Computed values

Crystal, Space group, System, Theory, Energy of substitution [eV]
InAl2N3, P3m1, "Hg substituting for Al (site 1 of 4), 1 in 12", GGA-PBEsol, 6.3